r2SCAN predicts that V4AlSiC2 in P-6m2 has a carbon 2p occupation number per atom of 3.3 and an occupied C 2p band centre relative to E$_F$ of -4.66 eV. HSE06 gives Fe(OH)Cl in P2$_1$/c, No. 14 a calculated lowest direct bandgap of 4.04 eV. r2SCAN+rVV10 predicts that Tl$_2$LaNpS$_4$ in P2/m, No. 10 has a ΔE to next VB (same spin) of 0.36 eV. r2SCAN predicts that LaAl$_2$C$_2$ in P$\bar{3}$m1, No. 164 has a ρλ product along the least favorable axis of 160 ×10⁻¹⁶ Ω m². r2SCAN predicts that LiSr$_3$As$_2$H in Pnma, No. 62 has a first-neighbor distance r(Li–H) of 2.09 Å, a first-neighbor distance r(Sr–H) of 2.49 Å and a first-neighbor distance r(Li–As) of 2.63 Å. r2SCAN gives La12Ru6In in Im-3 a number of interstitial electrons per formula unit of 0.52. r2SCAN+U gives CuCdSnO4 in Imma a Cu-projected spin moment magnitude from a calculation with spin-orbit coupling of 0.70 μ_B. r2SCAN predicts that K$_2$Ba(NO$_2$)$_4$ in C2/m, No. 12 has a first-neighbor distance r(N–O) of 1.26 Å, a first-neighbor distance r(K–O) of 2.77 Å, a first-neighbor distance r(Ba–N) of 2.86 Å and a first-neighbor distance r(Ba–O) of 2.86 Å. r2SCAN gives LaPd$_4$In$_2$Sn in R$\bar{3}$m, No. 166 a Fermi-level DOS including spin-orbit effects of 0.49 per eV per atom. r2SCAN predicts that BaPdIO$_6$ in C2, No. 5 has a cell volume per atom of 15.7 A^3/atom. HSE06 gives SrCaCoO$_4$ in P$\bar{1}$, No. 2 a calculated E$_g$ of 3.14 eV. r2SCAN gives Cs$_2$SeF$_6$ in P$\bar{3}$m1, No. 164 a cesium 5p occupation number per atom of 6.0, a band center ε_5p − E$_{VBM}$ of occupied Cs states of -5.95 eV, a selenium 4p occupation number per atom of 1.7, a band center ε_4p − E$_{VBM}$ of occupied Se states of -6.16 eV, a fluorine 2p occupation number per atom of 5.5 and a band center ε_2p − E$_{VBM}$ of occupied F states of -3.12 eV.